Computed values

transition-state theory on rev-vdW-DF2//r2SCAN+rVV10 gives the etch step (*O)2Si(OH)2 + HF(g) → (*O)2SiF(OH) + H2O(g) (HF replacing OH) on amorphous SiO2 with a surface OH concentration of 4.1 × 10¹⁴ cm⁻² (four-coordinate silicon site, initial bond distances to oxygen 1.60, 1.63, 1.64 and 1.64 Å, 1.45 nm² cell) (remark: r2SCAN+rVV10 missed its lab check on barriers; one patch of a glass that a learned potential made; one site of one small amorphous model; the surface is metastable, as it has a lower form) a log10 of the unimolecular rate constant in s⁻¹ at 25 °C, adsorbed state to transition state of -3.8, a log10 of the unimolecular rate constant in s⁻¹ at 250 °C, adsorbed state to transition state of 3.0 and a log10 of the unimolecular rate constant in s⁻¹ at 600 °C, adsorbed state to transition state of 6.6.
transition-state theory on r2SCAN+rVV10 predicts that the ligand transfer F* + AlCl(CH3)2 → Cl* + AlF(CH3)2, which hands Cl to a top La atom (originally bonded to 9 F; already with 2 Cl in place of as many F) on LaF3(0001) (periodic surface cell, 1.33 nm² in area) (remark: this method missed its lab check on barriers; a higher saddle may lie on the way; a lower path may exist; the products lie above the transition state; the saddle may be that of another motion) has a log10 of the unimolecular rate constant in s⁻¹ at 150 °C, adsorbed state to transition state of 5.5, a log10 of the unimolecular rate constant in s⁻¹ at 250 °C, adsorbed state to transition state of 6.9 and a log10 of the unimolecular rate constant in s⁻¹ at 350 °C, adsorbed state to transition state of 7.8.
transition-state theory on rev-vdW-DF2//r2SCAN+rVV10 predicts that the reaction SiH4 → SiH3* + H* (dissociative adsorption) on bare α-Al2O3(0001) (simulation box cross-sectional area: 1.37 nm2) (remark: r2SCAN+rVV10 missed its lab check on barriers; other bonds change too) has a common logarithm of the rate coefficient in s⁻¹ for reaction from the adsorbed state at T = 300 °C of 9.0 and a common logarithm of the rate coefficient in s⁻¹ for reaction from the adsorbed state at T = 400 °C of 9.3.
transition-state theory on HSE06-D3(BJ)//r2SCAN+rVV10 gives the etch step (*Ge)SiCl3 + *Si-Cl → *Ge-*Si + SiCl4(g), where the two that stay were already bonded before the step (SiCl4 leaving, with a neighbour's Cl; once the site has reacted with 2 Cl2; Ge in place of two of the site's Si neighbours) on dimer-reconstructed Si(100)-(2×1) surface with each dimer atom capped by one Cl (periodic surface cell, 1.18 nm² in area) (remark: r2SCAN+rVV10 missed its lab check on barriers; includes the strain of a crowded layer) a log10 of the rate constant for crossing the barrier (in s⁻¹) at 25 °C of 6.0, a log10 of the rate constant for crossing the barrier (in s⁻¹) at 250 °C of 9.3 and a log10 of the rate constant for crossing the barrier (in s⁻¹) at 600 °C of 11.0.
transition-state theory on rev-vdW-DF2//r2SCAN+rVV10 gives the reaction AsH2* → AsH* + H* (decomposition of an adsorbed fragment; the group's H moves to a surface As atom that is three or more bonds from its site) at two bonded surface atoms (Al-AsH2 and As-H) on otherwise clean AlAs(110) (1.36 nm² cell) (remark: r2SCAN+rVV10 missed its lab check on barriers; a lower path may exist) a log10 of the rate constant in s⁻¹ at 400 °C of 2.7, a log10 of the rate constant in s⁻¹ at 550 °C of 4.5 and a log10 of the rate constant in s⁻¹ at 700 °C of 5.7.
transition-state theory on r2SCAN+rVV10 gives the reaction AsH2C(CH3)3(g) → AsHC(CH3)3* + H* (dissociative adsorption; AsHC(CH3)3 goes to the Ge rest atom and H to the Ge adatom) at an adatom and the nearest rest atom (bare Ge and bare Ge) on adatom-reconstructed clean Ge(111)-2×2 (slab model with a 1.66 nm² lateral cell) (remark: this method missed its lab check on barriers) a log10 of the rate coefficient in s⁻¹ for crossing the barrier out of the adsorbed state at 300 °C of 11.9, a log10 of the rate coefficient in s⁻¹ for crossing the barrier out of the adsorbed state at 400 °C of 12.0 and a log10 of the rate coefficient in s⁻¹ for crossing the barrier out of the adsorbed state at 500 °C of 12.0.
transition-state theory on r2SCAN+rVV10 predicts that the etch step (*N)2Si(OH)2 + H2O(g) + H2O(g) → (*N)Si(OH)3 + *NH + H2O(g) (H2O breaking the Si-N back bond, with a second H2O as the proton's relay; once the site has reacted with 1 H2O) on NH2/NH-terminated a-Si3N4 (4.3 NH2 nm⁻², 4.3 NH nm⁻²) (cleavage of the 1.74 Å bond of the Si initially coordinated by O at 1.65 and 1.66 Å and N at 1.74 and 1.74 Å, cell area 1.16 nm²) (remark: this method missed its lab check on barriers; its edge-sharing tetrahedra may be unusually reactive; one patch of a glass that a learned potential made; one site of one small amorphous model; the surface is metastable, as it has a lower form) has a common logarithm of the rate coefficient in s⁻¹ for crossing the barrier from the adsorbed state at 25 °C of -10.7, a common logarithm of the rate coefficient in s⁻¹ for crossing the barrier from the adsorbed state at 250 °C of -0.5 and a common logarithm of the rate coefficient in s⁻¹ for crossing the barrier from the adsorbed state at 600 °C of 4.9.
transition-state theory on HSE06-D3(BJ)//r2SCAN+rVV10 gives the reaction Ga (adatom) + As (top layer) → Ga (top layer) + As (adatom) (an adatom's exchange into the top layer) on clean Si(001)-2×1 terminated by a monolayer of As (slab model with a 2.36 nm² lateral cell) (remark: not checked against measurements) a log10 of the rate constant in s⁻¹ at 400 °C of 0.4, a log10 of the rate constant in s⁻¹ at 600 °C of 3.2, a log10 of the rate constant in s⁻¹ at 800 °C of 5.0 and a log10 of the rate constant in s⁻¹ at 1000 °C of 6.2.
transition-state theory on rev-vdW-DF2//r2SCAN+rVV10 gives the reaction N-GaCl2* + NH3 → N-GaCl(NH2)* + HCl (co-reactant's ligand exchange; following N-H* + GaCl3 → N-GaCl2* + HCl; the grafted Ga is bonded to one N and one NH2 of the surface) on GaN(10-10), with one NH2 on each top Ga and one H on each top N (0.99 nm² cell) (remark: r2SCAN+rVV10 missed its lab check on barriers; a higher saddle may lie on the way; the products lie above the transition state) a common logarithm of the rate coefficient in s⁻¹ for reaction from the adsorbed state at T = 300 °C of 4.9 and a common logarithm of the rate coefficient in s⁻¹ for reaction from the adsorbed state at T = 400 °C of 5.8.
transition-state theory on rev-vdW-DF2//r2SCAN+rVV10 gives the reaction O-H* + O-Sn(NMe2)3* → (O)2Sn(NMe2)2* + HNMe2 (later ligand exchange; following O-H* + Sn(NMe2)4 → O-Sn(NMe2)3* + HNMe2; the grafted Sn is bonded to two O of the surface) on hydroxylated monoclinic HfO2(-111), with 2.3 terminal OH and 2.3 bridging OH per nm² (1.31 nm² cell) (remark: r2SCAN+rVV10 missed its lab check on barriers; the products lie above the transition state) a log10 of the rate constant in s⁻¹ at 100 °C of 0.0, a log10 of the rate constant in s⁻¹ at 200 °C of 2.6, a log10 of the rate constant in s⁻¹ at 300 °C of 4.3 and a log10 of the rate constant in s⁻¹ at 400 °C of 5.5.
transition-state theory on r2SCAN+rVV10 predicts that the reaction Ti(NMe2)4 → Ti(NMe2)3* + NMe2* (dissociative adsorption) on clean Cu(110) (slab model with a 1.08 nm² lateral cell) (remark: this method missed its lab check on barriers; a structure isn't fully relaxed; crowded by its periodic images) has a log10 of the rate coefficient in s⁻¹ for crossing the barrier out of the adsorbed state at 100 °C of 3.0, a log10 of the rate coefficient in s⁻¹ for crossing the barrier out of the adsorbed state at 200 °C of 5.1, a log10 of the rate coefficient in s⁻¹ for crossing the barrier out of the adsorbed state at 300 °C of 6.4 and a log10 of the rate coefficient in s⁻¹ for crossing the barrier out of the adsorbed state at 400 °C of 7.4.
transition-state theory on ωB97M-V//r2SCAN+rVV10 gives the ligand transfer F* + HCl → Cl* + HF, which hands Cl to a top In atom (originally bonded to 3 O and 3 F) on fluorinated bixbyite In2O3(111), with 3.4 F per nm² (1.78 nm² cell) (remark: r2SCAN+rVV10 missed its lab check on barriers; a barrierless path may exist; the reagent may bind far more strongly at the surface's O) a log10 of the unimolecular rate constant in s⁻¹ at 150 °C, adsorbed state to transition state of 6.8 and a log10 of the unimolecular rate constant in s⁻¹ at 250 °C, adsorbed state to transition state of 7.7.
transition-state theory on r2SCAN+rVV10 predicts that the etch step *W + *I → WI(g) (the W is an adatom, and takes I from the terrace) on I-covered W(110) (0.9 I atoms per nm² on the terrace) (periodic surface cell, 1.13 nm² in area) (remark: not checked against measurements; a higher saddle may lie on the way; the products lie above the transition state; the saddle may be that of another motion) has a log10 of the rate constant for crossing the barrier (in s⁻¹) at 25 °C of 0.7, a log10 of the rate constant for crossing the barrier (in s⁻¹) at 250 °C of 5.7 and a log10 of the rate constant for crossing the barrier (in s⁻¹) at 600 °C of 8.4.
transition-state theory on rev-vdW-DF2//r2SCAN+rVV10 gives the etch step *RuCl + *Cl → RuCl2(g) (the Ru is an adatom, and takes Cl from the terrace) on RuAl(110) with 4.0 Cl per nm² on its terrace (periodic surface cell, 1.00 nm² in area) (remark: not checked against measurements; its electronic state is in doubt; r2SCAN+rVV10's magnetism here may be an artefact; the products lie above the transition state) a log10 of the rate constant for crossing the barrier (in s⁻¹) at 25 °C of -0.1, a log10 of the rate constant for crossing the barrier (in s⁻¹) at 250 °C of 5.7 and a log10 of the rate constant for crossing the barrier (in s⁻¹) at 600 °C of 8.8.
transition-state theory on ωB97M-V//r2SCAN+rVV10 predicts that the reaction O-H* + Ti(OiPr)4 → O-Ti(OiPr)3* + iPrOH (first ligand exchange) on hydroxylated (010) surface of β-Ga2O3 with terminal and bridging OH densities of 5.8 and 5.8 nm⁻², respectively (slab model with a 1.37 nm² lateral cell) (remark: r2SCAN+rVV10 missed its lab check on barriers; crowded by its periodic images; the products lie above the transition state) has a log10 of the rate coefficient in s⁻¹ for crossing the barrier out of the adsorbed state at 100 °C of 11.0, a log10 of the rate coefficient in s⁻¹ for crossing the barrier out of the adsorbed state at 200 °C of 11.4, a log10 of the rate coefficient in s⁻¹ for crossing the barrier out of the adsorbed state at 300 °C of 11.7 and a log10 of the rate coefficient in s⁻¹ for crossing the barrier out of the adsorbed state at 400 °C of 11.8.
transition-state theory on HSE06-D3(BJ)//r2SCAN+rVV10 gives the reaction C2H5* + H* → C2H6(g) (recombinative desorption) at two top atoms that face each other across a trough (Al-C2H5 and Sb-H) on otherwise clean AlSb(110) (1.61 nm² cell) (remark: r2SCAN+rVV10 missed its lab check on barriers) a log10 of the rate constant in s⁻¹ at 400 °C of 5.6, a log10 of the rate constant in s⁻¹ at 550 °C of 6.8 and a log10 of the rate constant in s⁻¹ at 700 °C of 7.7.